Simulation summary

Task: estimate the r²SCAN+rVV10 result for Cs2BiCuCl6 (P63mc).
Answer: crystallographic density D$_{x}$ 4.33 g/cm3, formation energy with respect to competing phases 18 meV per atom and atomisation energy per atom 3.22 eV per atom

Task: estimate the r²SCAN+rVV10 result for Pb$_{2}$BeO$_{3}$ (R32).
Answer: crystallographic density D$_{x}$ 6.83 g/cm3, formation energy with respect to competing phases 129 meV per atom and atomisation energy per atom 4.83 eV per atom

Q: What does DFT-r2SCAN give for Rb$_{2}$Li$_{2}$SnO$_{4}$ (P-1)?
A: The mean atomic volume is 16.3 Å^3/atom.

Q: What does r²SCANh give for TlCrCl3 (C2/c)?
A: The energy gap at the r²SCANh level is 1.13 eV and the minimum direct gap minus fundamental gap from r2SCANh is 0.08 eV.

Q: What does DFT-PBE give for K$_{2}$MgSnSe$_{4}$ (I-42m)?
A: The enthalpy of formation is -0.99 eV per atom.

Task: estimate the DFT-PBE result for CaNi$_{3}$B$_{2}$ (P6$_{2}$22).
Answer: net spin moment 0.00 Bohr magnetons per atom

Q: What does DFT-r2SCAN give for BaPtCl6 (F-43m)?
A: The mean atomic volume is 28.0 Å^3/atom.

Q: What does DFT-r2SCAN give for Mn$_{2}$CoBe$_{3}$ (P6$_{3}$/mmc)?
A: The net spin moment is 0.00 Bohr magnetons per atom.

Task: estimate the r²SCAN+rVV10 result for Cs$_{2}$UO$_{4}$ (I4/mmm) (non-spin-polarized).
Answer: shear modulus G 26 GPa and tensile modulus 67 GPa

Task: estimate the DFT-r2SCAN result for LiBe$_{4}$PSe$_{3}$ (P3m1).
Answer: net spin moment 0.00 Bohr magnetons per atom

Task: estimate the r²SCAN+rVV10 result for Mg$_{2}$ZnS$_{2}$Br$_{2}$ (P3m1).
Answer: crystallographic density D$_{x}$ 3.67 g/cm3, formation energy with respect to competing phases 114 meV per atom and atomisation energy per atom 3.44 eV per atom

Q: What does DFT-HSE06 give for Na6O(SO3)(SO4) (R3m)?
A: The calculated minimum direct band gap is 5.06 eV.

Task: estimate the DFT-HSE06 result for NaBeNbO$_{4}$ (I-4).
Answer: enthalpy of formation -2.59 eV per atom

Task: estimate the DFT-r2SCAN result for Ba$_{2}$OSe (R-3m).
Answer: net spin moment 0.00 Bohr magnetons per atom

Q: What does DFT-PBEsol give for La$_{4}$Mn$_{3}$O$_{12}$ (I4/m)?
A: The crystallographic density D$_{x}$ is 6.89 g/cm3.

Task: estimate the DFT-r2SCAN result for Cs2PbBi2 (Ibam).
Answer: net spin moment 0.00 Bohr magnetons per atom